First-principles data

When a neutral oxygen interstitial defect in Ti<sub>10</sub>CuSb<sub>5</sub> [No. 5] (32-atom cell, from the pure elements) is calculated with vdW-DF-cx (remark: doubtful: it includes the strain energy of another functional's geometry), the E<sub>f</sub> is -4.75 eV.
We ran HSE06+D3 on an isolated sheet of ReSeTe [No. 2] (1 layer) and found that its conduction band minimum below the vacuum level is 3.63 eV.
When HfZr<sub>2</sub>PtAuNiAl<sub>3</sub> [No. 44] is calculated with DFT-LDA, the calculated VBM–CBM gap is 0.00 eV.
When Ga<sub>4</sub>Al<sub>3</sub>P<sub>7</sub> [No. 119] is calculated with PET-OMat-S (machine-learned potential), the formation energy per atom is -0.51 eV/atom.
When Sn substituting for Bi in Zr6PdBi2 [P31m] (1 in 6) is calculated with DFT (PBEsol), the substitution energy is -0.37 eV.
We ran r2SCAN meta-GGA on substitutional phosphorus on the boron site (site 2 of 2) in Co<sub>5</sub>NiB<sub>2</sub> [No. 31] (1 in 8) and found that its density of states within about 0.4 eV of the Fermi energy is 0.770 states/eV per atom, its spin polarization near the Fermi level is -59.77 %, its net μ<sub>spin</sub> per cell is 29.63 μ_B and its largest local magnetic moment (spin contribution) is 1.637 μ_B.
When a TaMo<sub>8</sub>(110) slab [No. 139] (6.7 Å film) is calculated with r2SCAN+SOC, the E<sub>vac</sub> − E<sub>F</sub> is 4.72 eV.
When a L21 MnCu<sub>2</sub>Al(110) slab (4.1 Å film) is calculated with DFT-LDA, the net magnetization is 1.05 Bohr magnetons per atom.
We ran r2SCAN+D4 on a neutral mercury vacancy (site 3 of 3) in CdHg<sub>5</sub>S<sub>6</sub> [No. 1] (24-atom cell, from the pure elements) and found that its E<sub>f</sub> is 2.74 eV.
When Sn<sub>4</sub>BiTe<sub>5</sub> [No. 87] is calculated with r2SCAN meta-GGA, the density of states within about 0.4 eV of the Fermi energy is 0.415 states/eV per atom.
We ran HSE06 hybrid DFT on substitutional tin on the copper site in wurtzite-stannite Cu<sub>2</sub>HgSiS<sub>4</sub> (1 in 8) and found that its calculated largest E<sub>g</sub> near the Fermi energy is 1.305 eV and its calculated gap between the highest occupied and lowest unoccupied levels is 0.000 eV.
When ZnAlSbTe [No. 160] is calculated with r2SCAN meta-GGA, the m<sub>h</sub>* (harmonic average over directions) is 0.216 m₀.